Simulation summary

DD-r2SCAN run on monoclinic hafnium oxide, Co interstitial, total magnetization (μB): 2 for q = +1, 1 for q = 0, metastable minimum for q = 0 (remark: a lower electronic state was found; the carrier changes its orbital on the way; such barriers missed their lab check, and real ones can be far lower) finished: Marcus capture barrier (electron capture at charge +1) = 0.00 eV
r2SCAN meta-GGA run on 4H-silicon carbide, P–H complex (P_{Si}–H_{i}), at a hexagonal (h) Si lattice site, total spin moment 0 μB in the +2 charge state and 1 μB in the +1 charge state, a metastable rather than ground state in the +2 charge state (remark: one charge is never the lowest (negative U); the pair isn't bound at some charges; one vibration describes it poorly; from an extrapolated curve; such barriers missed their lab check, and real ones can be far lower) finished: Marcus capture barrier (electron capture at charge +2) = 0.00 eV, Marcus capture barrier (hole capture at charge +1) = 0.01 eV
HSE06 hybrid DFT run on GaN (gallium nitride), Rh interstitial, net magnetization 0 μB (q = +3), 1 μB (q = +2) (remark: such barriers missed their lab check, and real ones can be far lower) finished: Marcus capture barrier (electron capture at charge +3) = 0.61 eV, classical capture barrier from the configuration-coordinate curves (hole capture at charge +2) = 0.01 eV, Marcus capture barrier (hole capture at charge +2) = 0.01 eV
r2SCAN meta-GGA run on β-gallium oxide, Ni substitutional on Ga, Ga site surrounded by 6 O atoms averaging 2.00 Å away, m_tot(q = +1) = 0 μB, m_tot(q = 0) = 1 μB (remark: such barriers missed their lab check, and real ones can be far lower) finished: Marcus capture barrier (electron capture at charge +1) = 0.56 eV
DD-r2SCAN run on Si (silicon), Pt–Na complex (Pt_{Si}–Na_{i}), net magnetization 0 μB (q = +1), 1 μB (q = 0) (remark: the spin is unsure; the carrier changes its orbital on the way; such barriers missed their lab check, and real ones can be far lower) finished: Marcus capture barrier (electron capture at charge +1) = 0.46 eV
HISS run on baddeleyite (zirconia), F interstitial, total magnetization (μB): 2 for q = +1, 1 for q = 0, metastable minimum for q = +1 (remark: the same atoms are lower as another defect; the carrier changes its orbital on the way; the host also self-traps holes; such barriers missed their lab check, and real ones can be far lower) finished: Marcus capture barrier (hole capture at charge 0) = 0.05 eV
HISS run on bixbyite In2O3 (Ia-3), Al on In's site, on the In site with 6 O neighbours at a mean 2.18 Å, net spin 1 μB at charge +1 and 0 μB at charge 0, in a metastable form at charge +1 (remark: from an extrapolated curve; such barriers missed their lab check, and real ones can be far lower) finished: Marcus capture barrier (electron capture at charge +1) = 0.37 eV
DD-r2SCAN run on alpha-quartz SiO2 (P3221), Te on O's site, net spin 1 μB at charge +3 and 2 μB at charge +2 (remark: it has rearranged away from the named sites; an unsure charge correction; the carrier changes its orbital on the way; one vibration describes it poorly; such barriers missed their lab check, and real ones can be far lower) finished: Marcus capture barrier (hole capture at charge +2) = 0.02 eV